amorphous indium gallium zinc oxide with an atomic ratio of In:Ga:Zn = 1:1:4, O atom (neighbours Zn at 1.87 Å (which has 4 O), Zn at 2.07 Å (4 O), In at 2.10 Å (5 O), Zn at 2.44 Å (5 O); 3.99 Å from the defect) at an O vacancy (charge 0; the missing O was bonded to 1 Ga and 2 Zn; nearest metals Ga at 1.5 Å, Zn at 1.7 Å, Zn at 1.7 Å, Zn at 3.4 Å and Zn at 3.4 Å), convolved with a 1 eV broadening function, energies calibrated on the observed peak of ZnO | LAK with a full core hole on r²SCAN geometries (remark: such values missed their lab check; a learned potential made the glass) | X-ray absorption onset E_onset at the O K edge (0.25 Mb criterion) 531.18 eV | centroid energy of the O K-edge absorption spectrum between 528 and 548 eV 538.15 eV | O K-edge NEXAFS peak position (1st of 3) 532.9 eV | E_peak (O K-edge XAS, 2nd of 3 peaks) 536.3 eV | O K-edge photoabsorption peak location (no. 3 of 3) 538.9 eV
outward F diffusion step at the IrAl(110) surface terminated by Al and Ir, 2.0 F/nm², most stable site at 2.15–4.3 Å depth → most stable site at depth ≤ 2.15 Å | r²SCAN+rVV10 + harmonic transition-state theory on rescaled rev-vdW-DF2 geometries and vibrations (remark: not checked against measurements; almost no barrier, so only a formal rate) | log₁₀(k/s⁻¹) at 200 °C 12.8 | log₁₀(k/s⁻¹) at 300 °C 12.8 | log₁₀(k/s⁻¹) at 400 °C 12.8
isolated Cu adatom on Mo(110) whose top layer contains Ge at a fraction of 1/4 | transition-state theory on PBEsol with r²SCAN+rVV10's prefactor (remark: not checked against measurements; the added element's arrangement is assumed) | k_hop per path along the easiest direction (T = 25 °C) 13000 s⁻¹ | k_hop per path along the easiest direction (T = 100 °C) 540000 s⁻¹ | k_hop per path along the easiest direction (T = 250 °C) 3.9e+07 s⁻¹ | k_hop per path along the easiest direction (T = 400 °C) 4.2e+08 s⁻¹
β-silicon nitride, P_Si–v_N complex, charge -3, spin 1/2, on the N site with 3 Si at a mean 1.74 Å, about Cs symmetry, nucleus: Si with 3 N at 1.75 to 1.77 Å and 1 P at 2.16 Å, 2.16 Å from the atom with the most spin, mean of 2 alike | DD-PBE0 on HSE06 geometries (remark: its atoms moved far from the named sites) | local spin population from Voronoi analysis 0.045 electrons